First-principles data

| Crystal | Space group | Functional | Hydrostatic charge constant (d_h) [pC/N] | Minimum principal converse piezoelectric coefficient d with the field along the polar axis [pC/N] | max. piezoelectric shear coefficient d_shear [pC/N] | max. thickness-shear k² [%] |
|---|---|---|---|---|---|---|
| K2SeS2 | Cmc21 | r2SCAN+rVV10 | 8.9 | -2.7 | 13.5 | 3.4 |